Computed values

Calculations on a (001)-oriented surface of tetragonal Y$_2$CoAl$_4$Ge$_2$ in I4/mmm (9.7 Å film) with PBEsol+DMFT yield a largest long-lived d-shell local moment in the paramagnetic state of 0.046 μ_B, a max. d-shell μ$_{inst}$ of 1.312 μ_B and a quasiparticle mass enhancement 1/Z of 1.038.

Calculations on tetragonal V$_7$Cr in I4/mmm with optPBE-vdW yield a DOS within ~0.4 eV of E$_F$ of 1.550 states/eV per atom.

With r²SCAN, we obtain for a Bi-on-Mn substitution in rhombohedral MnCr$_2$SnO$_6$ in R3 (1 in 4) a theoretical HOMO-LUMO energy gap ΔE$_{HL}$ of 0.000 eV.

Calculations on monoclinic Au$_3$GaSn in P2$_1$/m with GAM yield a DOS within ~0.2 eV of E$_F$ of 0.353 states/eV per atom.

With r²SCAN, we obtain for the (010) surface of SnSeTe in Pnma (4.0 Å film) a theoretical band gap of 0.00 eV.

With MACE-MPA-0 (machine-learned potential), we obtain for a neutral Sn vacancy defect (site 1 of 3) in tetragonal Ba$_2$Pd$_3$AuSn$_4$ in P$\bar{4}$m2 (30-atom cell, from the pure elements) a ΔE$_f$ of 1.57 eV.

Calculations on the (001) surface of GeSiO4 in P21/c (9.4 Å film) with PBEsol yield a surface energy of 1.84 J m-2.

With PBEsol+DMFT, we obtain for a (100)-oriented surface of tetragonal FeIr$_2$Ni in I$\bar{4}$m2 (5.5 Å film) a theoretical band gap of 0.00 eV.

Calculations on a S-on-As substitution in tetragonal ordered InAs$_{0.5}$Sb$_{0.5}$ in P4/nmm (1 in 8) with HSE06 yield a substitution energy E$_{sub}$ of -0.31 eV.

With HSE06, we obtain for rhombohedral Pd$_3$Tl$_2$Se$_2$ in R$\bar{3}$m a DOS within ~0.4 eV of E$_F$ of 0.410 states/eV per atom, a polycrystalline shear modulus in the Voigt-Reuss-Hill approximation of 12.74 GPa, a Young's modulus (Voigt–Reuss–Hill average) of 35.28 GPa, a single-crystal elastic constant C11 of 76.97 GPa, a single-crystal elastic constant C12 of 60.15 GPa and a single-crystal elastic constant C13 of 34.10 GPa.

With PBEsol, we obtain for orthorhombic Ta$_4$Nb$_3$W$_3$ in Amm2 an E$_f$ of -0.05 eV/atom.

With LDA, we obtain for a (100)-oriented surface of tetragonal K$_3$InBr$_4$ in I4/mmm (13.1 Å film) (remark: doubtful: it includes the strain energy of another functional's geometry) a surface energy of 0.16 J m-2.